Calculated properties

With HSE06 on r²SCAN+rVV10 geometries, we obtain for (Zn, Zr) co-doped layered hexagonal GaN with 16.7% Zn and 16.7% Zr on the cation sites, layers held flat (epitaxially strained to the (0001) plane of the wurtzite phase at 0% biaxial strain, single Ga32Zn8Zr8N48 SQS) (remark: not checked against measurements) a highest filled level relative to the wurtzite film's (aligned at the anions) of 0.18 eV and a lowest empty level relative to the wurtzite film's (aligned at the anions) of 0.20 eV.